Compound  Symmetry  Theory  Result  experiment
monoclinic SnIn2Cd3O8  Cm  LDA  formation energy -1.6 eV/atom  -
cubic copper  Fm-3m  PBE  bulk modulus 146 GPa  bulk modulus = 137 GPa (fcc, 298 K)